DFT results

formula  space group  system  functional  remark  result
singly coordinated O bonded to one Al near the a-Al2O3/monolayer WSe2 interface  -  1.1 Å into the amorphous Al2O3 from interface 2, total charge 0, reaction: O-H + H′2 → O-H′ + HH′  RPBE + transition-state theory with a kT/h prefactor  one path at one site in one model; not checked against measurements  log10 of the zero-point-corrected forward rate per second (at 125 °C) -11.0; log10 of the zero-point-corrected forward rate per second (at 400 °C) -1.0; log10 of the zero-point-corrected reverse rate per second (at 125 °C) -10.9; log10 of the zero-point-corrected reverse rate per second (at 400 °C) -0.9
MgO  Fm-3m  F on O's site next to a vacancy of Mg, charge +2, spin 3/2, about C2v symmetry, nucleus: Mg with 6 O at 2.00 to 2.25 Å, 2.25 Å from the atom with the most spin, mean of 2 alike  HSE06  HSE06, which gave the structure, may spread the hole too far  quadrupole coupling eQVzz/h of ²⁵Mg 5.97 MHz; field-gradient asymmetry η 0.20; net spin on the atom (in its Voronoi cell) 0.006 electrons; net s spin on the atom (in its PAW sphere) -0.002 electrons; net d spin on the atom (in its PAW sphere) 0.002 electrons